Simulation summary

## ThHf2N4 [Pnma, orthorhombic]
HSE06 results
computed Eg (direct): 1.08 eV
computed Eg (with SOC): 1.07 eV
calculated density: 11.64 g cm⁻³
energy above the convex hull of competing phases: 28 meV atom⁻¹